First-principles data

At the PBE level, a (111)-cut slab of B1 Be2 (about 11 Å thick, with Ti for the outermost Be) shows an electronic DOS in a window of about ±0.2 eV centered on the Fermi energy of 0.402 states/eV per atom, a degree of spin polarisation around E_F of 34.40 % and a largest local magnetic moment (spin contribution) of 0.396 Bohr magnetons.